First-principles data

crystal & space group & case & method & mean nearest-neighbour distance [angstrom] & extent of the slab's atomic coordinates along the surface normal [angstrom] & smallest interatomic separation [angstrom] \\
\hline
Bi2SbTe(10-10) surface & R-3m & film 6.6 angstroms in thickness & PBEsol & 2.997 & 5.902 & 2.881 \\
SrCaGe(100) surface & P4/nmm & film 17.1 angstroms in thickness & r2SCAN & 3.011 & 15.60 & 2.863 \\